Q: What does PBE0-D3(BJ) give for the gas-phase reaction YMe3 → YMe2 + Me?
A: The R(Y-C_LG) in the reactant, LG = leaving group is 2.338 angstrom, the total Wiberg-Mayer bond order to the leaving ligand is 0.81, the k_rel (relaxed force constant) of the bond undergoing dissociation is 141 N/m, the q_Bader(leaving ligand) in the reactant is -0.67 e and the electronic dissociation energy to unrelaxed fragments is 313 kJ mol⁻¹.